Calculated properties

Formula, Symmetry, System, Method, Remark, Result
"TiO₂:Lu,Ta (rutile, 1 Lu_Ti + 1 Ta_Ti in 8 f.u.)", -, "lowest in energy of the arrangements tried, relaxed to σij = 0, Cm space group, indexed on the ideal rutile cell with a ≤ b", DFT-PBEsol, the same calculation in PBEsol on the r2SCAN+rVV10 structure missed its lab check; its symmetry isn't settled, ion-clamped dielectric constant in the a direction 6.28; optical dielectric constant along the b axis 6.28; optical-frequency dielectric constant for E ∥ c 7.31
4H-SiC, P63mc, "Si on C's site next to interstitial N, 4H polytype, charge +1, on the C site with 4 Si at 1.88 to 1.90 Å", DFT-r2SCAN, such values missed their lab check, "C 1s XPS binding energy shift from the pristine host (initial-state approximation, one atom 2.4 Å away from the defect center) 1.90 eV; initial-state ΔEB(C 1s), defective minus perfect crystal, for a single atom 3.0 Å from the defect centre (lower signed value of 2 site types there) 0.17 eV; C 1s BE shift vs. defect-free bulk in the initial-state approximation (single atom 3.0 Å from the defect centre, higher-valued of 2 environments at this distance) 0.40 eV; C 1s XPS binding energy shift from the pristine host (initial-state approximation, one atom 3.2 Å away from the defect center) 0.64 eV; C 1s BE shift vs. the defect-free crystal in the initial-state approximation (single atom 3.3 Å from the defect centre, 3rd highest in value of 3 environments at this distance) 0.03 eV; initial-state C 1s core-level binding energy shift relative to the pristine crystal for an atom 3.3 Å from the defect center (2nd highest value among 3 inequivalent site types at that distance) 0.21 eV"
interstitial H atom in a symmetric Ru(0001)/amorphous Al₂O₃/Ru(0001) structure, -, "site 9.0 Å from the electrode's outer plane (interface 2, in a-Al₂O₃), 10.5×10¹³ /cm²", DFT-HSE06, one site in one model; run without spin, "number of electrons donated to the metal gate by the defect, Bader partitioning 0.72; minimum bond length at the H atom (H–O bond) 0.990 angstrom; charge state of the H atom by Bader charge partitioning 0.64 e"
a free-standing (001) film of 6 cation layers cut from tetragonal (P42/nmc) HfO2, -, "indexed on a 3.6 × 3.6 × 5.2 Å cell, with 2 H2O taken up on each face per 25 Å² cell", HSE06 on r2SCAN+rVV10 geometries, "the same calculation in r2SCAN+rVV10 missed its lab check; the film left that phase as it relaxed, and what it became depends on the search", adsorption energy per H₂O relative to the bare film (negative if favorable) -1.366 eV